{"formula": "As2Cd2KLi", "sg": "P-3m1", "xc": "r2SCAN", "magnetic moment per atom [μB/atom]": 0.00}